Calculated properties

- LaGdO3 (space group Pnma): HSE computed E_gap 6.13 eV
- CaRu2GeC (space group Cmcm): r²SCAN C_abs/V of a small sphere in water (400–700 nm) 18 μm²/μm³, C_abs/V of a small sphere in water (700–1350 nm) 7.1 μm²/μm³